Simulation summary

Calculations on H atom loss from the rearranged gas-phase MoHCl⁺ ion to give MoCl⁺ with ωB97M-V//ωB97X-D3(BJ) (remark: not checked against measurements) yield a ΔE of dissociation at 0 K of 2.41 eV.

With ωB97M-V//ωB97X-D3(BJ), we obtain for the gas-phase dissociation NbH3⁻ → NbH2 + H⁻ (remark: not checked against measurements) a ΔE of dissociation at 0 K of 3.34 eV.